First-principles data

HSE06 hybrid DFT gives Ca on Sn's site in Ca6SnO8 (Fm-3m) (remark: further charges may be stable) a (-/2-) charge transition level above the VBM of 1.49 eV and a (-/2-) charge transition level below the CBM of 3.42 eV. r2SCAN meta-GGA gives a self-trapped hole in La2MgTiO6 (P21/c) a polaron stabilization energy of 0.38 eV, a height of the level above the top of the valence band of 1.45 eV and a structural distortion energy ΔE_dist of 1.07 eV. r2SCAN meta-GGA gives RuFe2Sr3O9 (P-3m1) a calculated band gap Eg of 0.00 eV. r2SCAN meta-GGA gives TaInBiO6(100) surface (P4_2nm) (outermost layer O, subsurface 2 O) a surface energy per unit area of 0.91 J m-2.